CH<sub>2</sub>N/Ru(10-11) adsorption system by rev-vdW-DF2 (remark: this method missed its lab check) → ΔE<sub>f</sub> (vs. CH<sub>4</sub>(g), NH<sub>3</sub>(g), H<sub>2</sub>(g)) 0.37 eV
CCHCHCHCCC/Mo(110) adsorption system by RPBE//rev-vdW-DF2 (remark: the same calculation in rev-vdW-DF2 missed its lab check) → E<sub>form</sub> using CH<sub>4</sub> gas and H<sub>2</sub> gas as references 8.21 eV
CH2CH adsorbed on Ru/Si-terminated CsCl-type RuSi(110) by r²SCAN+rVV10//rev-vdW-DF2 (remark: the same calculation in rev-vdW-DF2 missed its lab check) → E<sub>form</sub> using CH<sub>4</sub> gas and H<sub>2</sub> gas as references 2.04 eV
+2 charge state of a peroxide created by self-trapping of holes in a-Ga-Zn-O (Ga-to-Zn ratio of 1 to 5), on atoms within a few Å of an O site at the top of the valence band, originally bonded to Zn at 1.91 Å, Zn at 1.92 Å, Zn at 2.06 Å, Zn at 2.08 Å, Fermi level at the conduction band minimum, against the perfect film by r2SCAN (remark: a learned potential made the glass; not checked against measurements, and a related check on crystals missed; one site in one model; the holes would rather be in the valence band) → formation energy of the defect in the +2 charge state 3.70 eV
CH3CHCH adsorbed on Si-terminated MnP-type RhSi(011) (axes b < a < c) by RPBE//rev-vdW-DF2 (remark: the same calculation in rev-vdW-DF2 missed its lab check) → E<sub>form</sub> using CH<sub>4</sub> gas and H<sub>2</sub> gas as references 3.01 eV
CH<sub>3</sub>CH adsorbate on the N/Ti-terminated TiN(100) facet by RPBE//rev-vdW-DF2 (remark: the same calculation in rev-vdW-DF2 missed its lab check) → E<sub>form</sub> using CH<sub>4</sub> gas and H<sub>2</sub> gas as references 3.24 eV
NHCH<sub>2</sub>CH<sub>2</sub>N adsorbate on the Al/Ni-terminated NiAl(110) facet by r²SCAN+rVV10//rev-vdW-DF2 (remark: the same calculation in rev-vdW-DF2 missed its lab check) → ΔE<sub>f</sub> (vs. NH<sub>3</sub>(g), CH<sub>4</sub>(g), H<sub>2</sub>(g)) 1.79 eV
interstitial H near the interface of Al2O3 on Al0.25Ga0.75N(0001), 5.0 Å into the amorphous Al2O3 from interface 1, the Ga face, (0001), of Al0.25Ga0.75N against Al2O3, bonded to 1 O at charge +1, bonded to 2 Al at charge -1, Fermi level at the VBM of Al0.25Ga0.75N, against H2 molecules by r2SCAN (remark: one site in one model; the H stays a proton, with its electrons on the stack's own atoms; not checked against measurements) → formation energy, charge state 0 2.19 eV
one added water molecule (whole or as two hydroxyls) in amorphous In-Ga oxide (In:Ga = 1:2), at a site beside a void where it rests at charge 0 as two hydroxyls, with O bonded to Ga at 1.84 Å, Ga at 1.94 Å, and O bonded to Ga at 1.93 Å, Ga at 2.01 Å, Fermi level at the conduction band minimum, against water vapour by r2SCAN (remark: a learned potential made the glass; not checked against measurements, and a related check on crystals missed; without dispersion; one site in one model) → formation energy of the defect in the 0 charge state -1.46 eV
interstitial oxygen in amorphous indium gallium zinc oxide (In:Ga:Zn = 2:3:1), at a site where it rests at charge 0 as a peroxide ion, with O bonded to Ga at 1.93 Å, Ga at 1.96 Å, and O bonded to Ga at 2.00 Å, Ga at 2.07 Å, Fermi level at the conduction band minimum, against ½O2 by HSE06 (remark: a learned potential made the glass; not checked against measurements, and a related check on crystals missed; a single hole may be bound too weakly; one site in one model; includes a lasting rearrangement of the glass) → formation energy of the defect in the -1 charge state 0.72 eV
atomic H on Cp-precovered Rh(111) (1.3 Cp/nm²), 1.57 nm² cell by RPBE//rev-vdW-DF2 (remark: the same calculation in rev-vdW-DF2 missed its lab check on clean surfaces) → E<sub>form</sub> (ref. H<sub>2</sub>(g)) -0.37 eV
BN adsorbed on Co/Si-terminated CoSi(100) by rev-vdW-DF2 (remark: this method missed its lab check) → ΔE<sub>f</sub> (vs. BH<sub>3</sub>(g), NH<sub>3</sub>(g), H<sub>2</sub>(g)) -0.51 eV